Computed values

crystal	space group	case	measured	method	remark	result
rock-salt TiN	-	-	plasma energy = 7 eV	r2SCAN	-	N(E) within ~0.4 eV of EF 0.408 states/eV per atom; unscreened plasma energy averaged over polarisation directions 7.863 eV; mean ρ0 × λ over crystal directions 6.006 10⁻¹⁶ Ω m²
Al2Ir	P4/mmm	-	-	PBEsol	-	N(E) within ~0.4 eV of EF 0.324 states/eV per atom; polycrystalline shear modulus in the Voigt-Reuss-Hill approximation 77.72 GPa; isotropic Young's modulus in the Voigt–Reuss–Hill (VRH) scheme 199.8 GPa; highest Γ-point phonon frequency of the simulation cell 395.6 cm^-1; Poisson's ratio (Voigt–Reuss–Hill average) 0.286; longitudinal sound velocity vl (polycrystalline) 5.664 km s⁻¹
LaSn2Pb	No. 123	-	-	LDA	doubtful	N(E) within ~0.4 eV of EF 0.538 states/eV per atom
rock-salt ZrN	Fm-3m	-	-	PBE	-	N(E) within ~0.4 eV of EF 0.337 states/eV per atom
Mg3PbS4	No. 221	-	-	LDA	-	N(E) within ~0.4 eV of EF 0.041 states/eV per atom
MgAgSb	F-43m	-	-	LDA	-	N(E) within ~0.4 eV of EF 0.156 states/eV per atom
PdRh	No. 123	-	-	r²SCAN+rVV10	-	N(E) within ~0.4 eV of EF 1.596 states/eV per atom; ΔE_mix vs. Fm-3m Pd and Fm-3m Rh 112.1 meV per atom
LuHf2B6	No. 166	-	-	PBEsol	-	N(E) within ~0.4 eV of EF 0.160 states/eV per atom; polycrystalline shear modulus in the Voigt-Reuss-Hill approximation 239.1 GPa; isotropic Young's modulus in the Voigt–Reuss–Hill (VRH) scheme 538.2 GPa; highest Γ-point phonon frequency of the simulation cell 815.0 cm^-1; excess enthalpy over a mechanical mixture of P6/mmm LuB2 and P6/mmm HfB2 -10.58 meV per atom; Poisson's ratio (Voigt–Reuss–Hill average) 0.126
B2 ScZn	No. 221	-	-	r2SCAN	-	N(E) within ~0.4 eV of EF 0.732 states/eV per atom
TaNbC2	P4/nmm	2 + 2 superlattice	-	r2SCAN	-	N(E) within ~0.4 eV of EF 0.333 states/eV per atom
Pt	No. 225	-	-	PBE	-	N(E) within ~0.4 eV of EF 1.558 states/eV per atom
ThCr2Si2-type ScCo2Si2	-	-	-	r2SCAN	-	N(E) within ~0.4 eV of EF 0.458 states/eV per atom
B1 ScN	-	-	-	LDA	-	N(E) within ~0.4 eV of EF 0.044 states/eV per atom
Sr	Fm-3m	-	-	PBEsol	doubtful: the average over energy may be far from the value at the Fermi level itself, and can even change the other way	N(E) within ~0.4 eV of EF 1.256 states/eV per atom
OsC2	No. 59	-	-	r2SCAN	-	N(E) within ~0.4 eV of EF 0.281 states/eV per atom; unscreened plasma energy averaged over polarisation directions 4.985 eV; mean ρ0 × λ over crystal directions 14.23 10⁻¹⁶ Ω m²
AuAlGa	F-43m	-	-	PBEsol	-	N(E) within ~0.4 eV of EF 0.293 states/eV per atom; highest Γ-point phonon frequency of the simulation cell 257.2 cm^-1; excess enthalpy over a mechanical mixture of Fm-3m AuGa2 and Fm-3m AuAl2 2.230 meV per atom
gamma-TiAl	-	-	-	PBE	-	N(E) within ~0.4 eV of EF 0.886 states/eV per atom
Y2PS	No. 123	-	-	PBEsol	-	N(E) within ~0.4 eV of EF 0.300 states/eV per atom; polycrystalline shear modulus in the Voigt-Reuss-Hill approximation 65.63 GPa; isotropic Young's modulus in the Voigt–Reuss–Hill (VRH) scheme 161.0 GPa; highest Γ-point phonon frequency of the simulation cell 304.3 cm^-1; Poisson's ratio (Voigt–Reuss–Hill average) 0.227; longitudinal sound velocity vl (polycrystalline) 6.270 km s⁻¹